Calculated properties

| Crystal | Symmetry | Case | Functional | Remark | Result |
|---|---|---|---|---|---|
| pristine Mo(110) slab | - | band of the C-H stretch of CH bonded to two C and two Mo (the higher in wavenumber of 2 such; one mode per cell) at the reacting site after the step aniline → NHPh* + H* (aniline dissociates at a bond to H), 1.1 nm² cell | rev-vdW-DF2 | such values missed their lab check in r2SCAN+rVV10; the product may have lower forms | harmonic vibrational wavenumber ν̃ 3045 cm-1 |
| clean p(2×2)-reconstructed Si(100) surface with asymmetric dimers | - | band of the Si-O stretch of O bonded to Mo and Si (one mode per cell) at the reacting site after the step MoO2Cl2 → MoO2Cl* + Cl*, 1.2 nm² cell | rev-vdW-DF2 | the product may have lower forms | harmonic vibrational wavenumber ν̃ 730 cm-1 |
| dried amorphous SiO₂ with strained, exposed Si sites and 1.4 free OH/nm² | - | band of the bend of OH bonded to Si (one mode per cell) at the reacting site before the step O-H* + HfCl4 → O-HfCl3* + HCl, 1.5 nm² cell | rev-vdW-DF2 | such values missed their lab check in r2SCAN+rVV10; one small patch, and a learned potential made the glass | harmonic vibrational wavenumber ν̃ 835 cm-1 |
| magnesium monoxide | - | defect pair of boron on the magnesium site and titanium on the magnesium site, charge +1, C1 symmetry, local vibrational mode: the highest of 4, mainly a stretch of O-B | DFT-r2SCAN | its lab check passed, but had no case like this | ω_harm 1178 cm-1; ω_harm (defect B: ¹¹B → ¹⁰B) 1221 cm-1; harmonic wavenumber after ¹⁶O → ¹⁸O isotopic substitution of one oxygen atom 1.39 Å from the defect's boron 1167 cm-1 |
| gallium monoarsenide | - | defect pair of gallium on the arsenic site and lithium in an interstitial position, charge 0, Cs but nearly C3v symmetry, local vibrational mode: the 3rd highest of 4 | HSE06 at r2SCAN's lattice | - | harmonic mode frequency ω (64-site supercell, Brillouin zone sampled at one point) 363 cm-1 |
| 4H-SiC(0001), with one H on each top Si atom | - | band of the bend of SiH bonded to three C (10 modes per cell) at the reacting site before the step Si-H* + Hf(NMe2)4 → Si-Hf(NMe2)3* + HNMe2, 1.0 nm² cell | rev-vdW-DF2 | - | ω_harm (intensity-weighted mean) 756 cm-1 |
| hydroxylated hexagonal La₂O₃(0001) at a coverage of 10.0 OH per nm² | - | band of the bend of OH bonded to three La (the highest in wavenumber of 3 such; one mode per cell) at the reacting site after the step O-HfCl3* + H2O → O-HfCl2(OH)* + HCl (earlier: HfCl4 binds at O-H and loses Cl as HCl), 1.2 nm² cell | rev-vdW-DF2 | such values missed their lab check in r2SCAN+rVV10; one of several forms of this termination; the product may have lower forms | harmonic vibrational wavenumber ν̃ 706 cm-1 |
| amorphous Si3N4 with 4.3 NH2 and 4.3 NH per nm² | - | band of the rock of CH3 bonded to N (mixed with the antisymmetric deformation of CH3 bonded to N; the highest in wavenumber of 4 such; 2 modes per cell) at the reacting site after the step N-H* + Hf(NMe2)4 → N-Hf(NMe2)3* + HNMe2, 1.2 nm² cell | r2SCAN+rVV10 | such values missed their lab check in r2SCAN+rVV10; one small patch, and a learned potential made the glass; the product may have lower forms | ω_harm (intensity-weighted mean) 1274 cm-1 |
| gallium mononitride | - | defect pair of manganese on the gallium site and a native nitrogen interstitial, charge -1, Cs symmetry, local vibrational mode: the highest of 3, mainly a stretch of N-N | HSE06 at r2SCAN's lattice | - | ω_harm 1182 cm-1 |
| monoclinic indium gallium zinc oxide | P2/m | defect pair of aluminum on the gallium site and a native oxygen interstitial, Ga and Zn ordered in rows, charge -2, C1 symmetry, local vibrational mode: the 2nd highest of 3 found about its light atoms | DFT-r2SCAN | its lab check passed, but had no case like this; the structure may be metastable in r2SCAN; may lie within the host's longitudinal optical band | ω_harm 715 cm-1; harmonic wavenumber after ¹⁶O → ¹⁸O isotopic substitution of one oxygen atom 1.80 Å from the defect's aluminum 709 cm-1 |
| zinc-blende Si₀.₅Ge₀.₅ | - | defect pair of carbon on the silicon site and hydrogen in an interstitial position, an ordered alloy, charge 0, C3v symmetry, local vibrational mode: the highest of 4, mainly a stretch of C-H | RPBE at r2SCAN's lattice | - | harmonic mode frequency ω (64-site supercell, Brillouin zone sampled at one point) 2685 cm-1 |
| hydroxylated α-Al2O3(0001), with 15.3 bridging OH per nm² | - | band of the symmetric C-H stretch of CH2 bonded to two C (one mode per cell) at the reacting site after the step Ru(chd)(CO)3 → Ru(chd)(CO)2* + CO (chd = 1,3-cyclohexadiene), 1.4 nm² cell | rev-vdW-DF2 | such values missed their lab check in r2SCAN+rVV10; the product may have lower forms | harmonic vibrational wavenumber ν̃ 2918 cm-1 |
| Ru(0001), with a quarter layer of O in hcp hollows (2×2) | - | band of the in-plane vibration of H bonded to three Ru (the lower in wavenumber of 2 such; one mode per cell) at the reacting site after the step Pt(MeCp)Me3 → C9H15Pt* + H* (Pt(MeCp)Me3 dissociates at a C-H bond of the ring's methyl), 1.0 nm² cell | r2SCAN+rVV10 | such values missed their lab check in r2SCAN+rVV10; the product may have lower forms | harmonic vibrational wavenumber ν̃ 762 cm-1 |
| diamond (carbon) | - | defect pair of germanium on a lattice site and a native carbon interstitial, charge +1, C1 but nearly Cs symmetry, further mode above the host's phonon bands: the highest of 2, largest on a C with 4 C as neighbours | DFT-r2SCAN | - | ω_harm 1406 cm-1 |
| tetragonal germanium(IV) oxide | - | defect pair of silicon on the germanium site and a missing oxygen atom, charge 0, C2v symmetry, local vibrational mode: the 2nd highest of 2, in a phonon gap | PBEsol at r2SCAN's lattice | its lab check passed, but had no case like this; may lie within the host's longitudinal optical band | ω_harm 465 cm-1 |
| hydroxylated monoclinic HfO₂(001) slab carrying 7.6 bridging OH groups per square nanometer | - | band of the antisymmetric Hf-O stretch of O bonded to three Hf (mixed with the bend of OH bonded to two Hf; the highest in wavenumber of 3 such; one mode per cell) at the reacting site after the step O-H* + O-HfCl3* → (O)2HfCl2* + HCl (earlier: HfCl4 binds at O-H and loses Cl as HCl; one surface proton had also moved), 1.1 nm² cell | rev-vdW-DF2 | such values missed their lab check in r2SCAN+rVV10; the product may have lower forms | harmonic vibrational wavenumber ν̃ 733 cm-1 |
| (2×1) reconstruction of clean Ge(001) | - | band of the rock of GeH3 bonded to Ge (2 modes per cell) at the reacting site after the step GeH4(g) → GeH3* + H* (at the two atoms of one dimer (bare Ge and bare Ge)), 2.6 nm² cell | r2SCAN+rVV10 | the product may have lower forms | ω_harm (intensity-weighted mean) 461 cm-1; harmonic frequency with H replaced by D 336 cm-1 |
| bixbyite yttrium sesquioxide | - | defect pair of aluminum on the yttrium site and nitrogen on the oxygen site, charge +2, C1 symmetry, local vibrational mode: the 3rd highest of 5, shared by the defect's Al and N | PBEsol at r2SCAN's lattice | its lab check passed, but had no case like this | ω_harm 660 cm-1 |
| bare (110) surface of rutile SnO₂ | - | band of the skeletal bend at Sn bonded to six O (mixed with the Hf-O stretch of O bonded to Hf and three Sn; skeletal bend at Hf bonded to three Cl and three O; one mode per cell) at the reacting site after the step HfCl4 → HfCl3* + Cl*, 1.3 nm² cell | r2SCAN+rVV10 | such values missed their lab check in r2SCAN+rVV10; the product may have lower forms; less sure, as it couples to atoms that were held | harmonic vibrational wavenumber ν̃ 370 cm-1 |
| gallium monophosphide | - | defect pair of magnesium on the gallium site and silicon on the gallium site, charge 0, Cs symmetry, further mode above the host's phonon bands: the highest of 3, largest on a Mg with 4 P as neighbours | DFT-r2SCAN | - | ω_harm 420 cm-1 |